the gas-phase abstraction MoO2I2 + SiCl3 → MoO2I + SiCl3I | PW6B95-D3(BJ)//ωB97X-D3(BJ) (remark: the same calculation in ωB97M-V missed its lab check on transition metals' reaction enthalpies) | enthalpy of reaction at 298 K: -17.4 kJ mol⁻¹
gas-phase reaction Hf(CH3)2Cp2 → Hf(cyclo[CCHCHCHCH])(CH3)Cp + CH4 | ωB97M-V//PBE0-D3(BJ) (remark: not checked against measurements) | reaction enthalpy at 298 K: 228.6 kJ mol⁻¹
addition reaction MoO₂I₂ + HI → MoO(OH)I₃ in the gas phase | ωB97M-V//ωB97X-D3(BJ) (remark: not checked against measurements) | enthalpy of reaction at 298 K: 7.5 kJ mol⁻¹ | ΔG_rxn (100 °C, 1 bar): 59.5 kJ mol⁻¹ | ΔG_rxn (200 °C, 1 bar): 73.9 kJ mol⁻¹ | ΔG_rxn (300 °C, 1 bar): 88.1 kJ mol⁻¹ | ΔG_rxn (400 °C, 1 bar): 102.3 kJ mol⁻¹
gas-phase reaction MoBr4 + SiH4 → MoHBr3 + SiH3Br | ωB97M-V//PBE0-D3(BJ) (remark: not checked against measurements) | reaction enthalpy at 298 K: 28.1 kJ mol⁻¹ | reaction Gibbs free energy at 298 K and 1 bar: 18 kJ mol⁻¹ | reaction Gibbs free energy at 500 K and 1 bar: 9 kJ mol⁻¹ | reaction Gibbs free energy at 700 K and 1 bar: -1 kJ mol⁻¹
gas-phase reaction SiH2Br2 + NH3 → SiH2Br(NH2) + HBr | CCSD(T)//PBE0-D3(BJ) | reaction enthalpy at 298 K: 22.3 kJ mol⁻¹
the gas-phase reaction S(OtBu)2 → S(OH)(OtBu) + Me2C=CH2 | CCSD(T)//PBE0-D3(BJ) (remark: not checked against measurements) | reaction enthalpy at 298 K: 76.9 kJ mol⁻¹
the gas-phase reaction cod → cyclo[CCCH2CH2CHCHCH2CH2] + H2, cod: 1,5-cyclooctadiene | r2SCAN-D4//PBE0-D3(BJ) (remark: not checked against measurements) | reaction enthalpy at 298 K: 204.1 kJ mol⁻¹
gas-phase reaction RuCpEt(CO)2 + H2 → RuCpH(CO)2 + C2H6 | CCSD(T)//PBE0-D3(BJ) (remark: not checked against measurements) | reaction enthalpy at 298 K: -75.0 kJ mol⁻¹
the gas-phase reaction SeH(tBu) → SeH2 + Me2C=CH2 | CCSD(T)//PBE0-D3(BJ) (remark: not checked against measurements) | reaction enthalpy at 298 K: 78.6 kJ mol⁻¹
gas-phase reaction CH2NH → HCN + H2 | ωB97M(2)//PBE0-D3(BJ) (remark: not checked against measurements) | reaction enthalpy at 298 K: 42.7 kJ mol⁻¹
gas-phase oxidative addition Pt(acac)2 + HCl → PtH(acac)2Cl, acac: acetylacetonate | r2SCAN-D4//ωB97X-D3(BJ) (remark: the same calculation in ωB97M-V missed its lab check on transition metals' reaction enthalpies; a species has a lower, rearranged form) | enthalpy of reaction at 298 K: -10.2 kJ mol⁻¹
gas-phase reaction Zr(NMe2)3(OiPr) → ZrH(NMe2)3 + Me2CO | ωB97M-V//PBE0-D3(BJ) (remark: not checked against measurements) | reaction enthalpy at 298 K: 215.4 kJ mol⁻¹ | reaction Gibbs free energy at 298 K and 1 bar: 167 kJ mol⁻¹ | reaction Gibbs free energy at 500 K and 1 bar: 130 kJ mol⁻¹ | reaction Gibbs free energy at 700 K and 1 bar: 94 kJ mol⁻¹